r2SCAN + SOC predicts that p-type carriers in Se2S (No. 4) has a thermoelectric power at 900 K and a carrier density of 1e+18 cm⁻³ of 695 μV K⁻¹, a thermoelectric power at 900 K and a carrier density of 1e+19 cm⁻³ of 498 μV K⁻¹, a thermoelectric power at 900 K and a carrier density of 1e+20 cm⁻³ of 308 μV K⁻¹ and a thermoelectric power at 900 K and a carrier density of 1e+21 cm⁻³ of 152 μV K⁻¹.